First-principles data

r2SCAN+rVV10 predicts that SiH3(NMe2) adsorbed on bare zinc-blende ZnS(110) (molecular adsorbate, areal density 0.82 nm⁻²) has a shortest N(adsorbate)-Zn(surface) bond length of 2.16 Å, a largest-magnitude change in Si-N bond length on adsorption (signed) of 0.074 Å, a largest-magnitude change in C-N bond length on adsorption (signed) of 0.035 Å and a largest-magnitude change in Si-H bond length on adsorption (signed) of -0.012 Å.